{"formula": "elementary step N2H4* → NH2NH* + H* on CH2CHCHCH2-covered Ru(0001) with 2.0 preadsorbed CH2CHCHCH2 per nm²", "case": "simulation cell of 1.02 nm² in the surface plane", "xc": "RPBE//rev-vdW-DF2", "barrier height from the adsorbed reactant to the transition state [eV]": 0.81, "reverse reaction barrier with respect to separately adsorbed products [eV]": 1.42, "coverage-induced shift of the transition-state energy from its clean-surface value, both relative to the gas phase [eV]": 0.49}
{"formula": "amorphous In-Ga-O with In:Ga = 1:1", "case": "O atom (bonded to 1 In and 2 Ga; 3.03 Å from the defect) at an O vacancy (charge +2; the missing O was bonded to 1 In and 2 Ga; nearest metals In at 2.2 Å, Ga at 2.4 Å, Ga at 2.8 Å, In at 2.9 Å and In at 3.4 Å)", "xc": "LAK on r2SCAN geometries", "remark": "such values missed their lab check; a learned potential made the glass; includes a lasting rearrangement of the glass", "¹⁷O QCC (C_Q) [MHz]": 4.07}
{"formula": "wurtzite GaN", "sg": "P63mc", "case": "B on N's site, charge -1, 1 unpaired electron, no free-carrier scattering, 1e20 defects/cm³, averaged over directions", "xc": "PBEsol (partly with r2SCAN force constants) + T-matrix and Boltzmann transport", "remark": "the same calculation in r2SCAN missed its lab check on dopants that give free carriers; the defect's scattering is probably a little low; leaves out scattering by the defect's spin or reorientation; the change in the bonds probably reaches beyond the atoms calculated; from a small supercell, whose images affect the defect strongly", "lattice contribution to thermal conductivity at room temperature including boundary scattering with L_b = 20 nm [W/(m·K)]": 16.2, "lattice contribution to thermal conductivity at room temperature including boundary scattering with L_b = 100 nm [W/(m·K)]": 35.2, "lattice contribution to thermal conductivity at room temperature including boundary scattering with L_b = 1000 nm [W/(m·K)]": 60.9}
{"formula": "amorphous phase of In-Ga-Zn-O with 1:3:2 cation stoichiometry", "case": "O atom (bonded to 3 Ga; 2.85 Å from the defect) at an O vacancy with one H 3.8 Å away (charge -1; as H on metal; the missing O was bonded to 3 Ga; the metals nearest to the vacant site are Ga at 1.4 Å, In at 2.1 Å, Zn at 2.4 Å, Ga at 3.3 Å and Ga at 3.4 Å)", "xc": "HSE06 on r2SCAN geometries", "remark": "such values missed their lab check; a learned potential made the glass; metals trap two of the electrons, and in HSE06 such forms are almost never as stable as charge +1", "¹⁷O QCC (C_Q) [MHz]": 5.79}
{"formula": "amorphous phase of In-Ga-Zn-O with 1:2:1 cation stoichiometry", "case": "In atom (neighbours O at 2.13, 2.15, 2.16, 2.19, 2.20 and 2.26 Å; nearest metal Zn at 2.90 Å; 5.13 Å from the defect) at an O vacancy with one H 3.8 Å away (charge 0; as H on metal; the missing O was bonded to 1 In and 2 Ga; the metals nearest to the vacant site are In at 1.5 Å, Ga at 1.8 Å, Zn at 2.3 Å, Ga at 2.8 Å and Zn at 3.7 Å)", "xc": "HSE06 on r2SCAN geometries", "remark": "not checked against measurements; a learned potential made the glass; this method's Ga and In couplings were 30 to 70% too small in two measured radicals; the isotropic part lacks core polarization; this form is never the stable one in HSE06", "¹¹⁵In Fermi contact hyperfine coupling [MHz]": 38.3, "principal ¹¹⁵In hyperfine coupling constant of least magnitude [MHz]": 35.9, "principal hyperfine parameter A_ii of ¹¹⁵In (second largest in magnitude) [MHz]": 35.9, "strongest principal hyperfine coupling to the indium-115 nucleus [MHz]": 43.1}
{"formula": "initially bare monoclinic WO3(001), after replacing 1.8 O per nm² by 2 Cl each", "case": "1.08 nm² cell", "xc": "r2SCAN+rVV10", "⟨q_Bader⟩ before modification, surface W sites taking up 1 added Cl [e]": 3.12, "mean QTAIM (Bader) atomic charge of surface W in the modified surface, 1 added Cl attached [e]": 3.08, "d_bb(W–O), mean over intact back bonds, before modification, surface W bonded to 1 added Cl [angstrom]": 1.929, "average length of the unbroken W–O back bonds after surface modification, for surface W atoms with 1 added Cl attached [angstrom]": 1.915}
{"formula": "reaction RhCp(CO)2(g) + 29/6 O3(g) → Rh(s) + 7 CO2(g) + 5/2 H2O(g)", "xc": "ωB97M-V with measured sublimation enthalpies", "remark": "this method missed its lab check", "ΔH_298K for the reaction [eV]": -42.07}
{"formula": "CHC adsorbed on Ru/Si-terminated CsCl-type RuSi(110) precovered with 9.3 SiCl per nm²", "case": "simulation cell of 0.97 nm² in the surface plane", "xc": "r2SCAN+rVV10//rev-vdW-DF2", "remark": "the same calculation in rev-vdW-DF2 missed its lab check on clean surfaces; the surface itself rearranges; the layer rearranges into a lower form than its reference", "ΔE_f [CH4(g)/H2(g) reference] [eV]": 4.92, "change in adsorbate binding energy from the clean surface (positive = weakened, negative = strengthened) [eV]": 1.39}